Simulation summary

| compound | space group | method | ΔHf [eV atom⁻¹] |
|---|---|---|---|
| ordered NbW0.5Mo0.5 | P4mm | PET-MAD-S 1.6 (machine-learned potential) | 0.0 |